{"compound": "gas-phase CO⁺ formation via e⁻ + Ir(CO)2(NO) → Ir(CO)(NO) + CO⁺ + 2e⁻", "method": "PBE0-D3(BJ)//ωB97X-D3(BJ)", "remark": "not checked against measurements", "thermochemical threshold energy at 0 K [eV]": 15.75}
{"compound": "gas-phase dissociative ionization e⁻ + AlCl(OMe) → AlCl + OCH3⁺ (rearranged) + 2 e⁻", "method": "r2SCAN-D4//ωB97X-D3(BJ)", "remark": "not checked against measurements", "thermochemical threshold energy at 0 K [eV]": 10.37}
{"compound": "reaction ZrCl4(CO)(g) + e⁻ → ZrCl4⁻(g) + CO(g)", "method": "ωB97M-V//ωB97X-D3(BJ)", "remark": "not checked against measurements", "thermochemical threshold energy at 0 K [eV]": -1.46}
{"compound": "gas-phase dissociative electron attachment e⁻ + SnCl2(NMe2) → SnCl2⁻ + NMe2", "method": "ωB97M-V//ωB97X-D3(BJ)", "remark": "not checked against measurements", "thermochemical threshold energy at 0 K [eV]": -0.57}
{"compound": "the gas-phase ion-pair formation e⁻ + SnH → Sn⁺ + H⁻ + e⁻", "method": "ωB97M-V//ωB97X-D3(BJ)", "remark": "not checked against measurements", "thermochemical threshold energy at 0 K [eV]": 8.83}
{"compound": "gas-phase dissociative electron attachment e⁻ + SiEt2Cl2 → SiEt2Cl + Cl⁻", "method": "PBE0-D3(BJ)//ωB97X-D3(BJ)", "remark": "not checked against measurements", "thermochemical threshold energy at 0 K [eV]": 1.33}
{"compound": "gas-phase dissociative electron attachment e⁻ + ZrCpMe2 → ZrMe2⁻ + Cp", "method": "CCSD(T)//ωB97X-D3(BJ)", "remark": "not checked against measurements", "thermochemical threshold energy at 0 K [eV]": 3.86}
{"compound": "the gas-phase dissociative ionization e⁻ + PBr3 → PBr2 + Br⁺ + 2 e⁻", "method": "B2GP-PLYP-D3(BJ)//ωB97X-D3(BJ)", "remark": "not checked against measurements", "thermochemical threshold energy at 0 K [eV]": 14.19}